Calculated properties

diamond-cubic germanium, Ba_Ge defect / DD-RSH-CAM / nearest-neighbour distance dNN of Ba (neighbour: Ge), charge 0 2.87 Å / distance of the Ba atom from the lattice site, charge 0 1.41 Å / nearest-neighbour distance dNN of Ba (neighbour: Ge), charge -1 3.11 Å / distance of the Ba atom from the lattice site, charge -1 1.40 Å / nearest-neighbour distance dNN of Ba (neighbour: Ge), charge -2 3.12 Å / distance of the Ba atom from the lattice site, charge -2 1.40 Å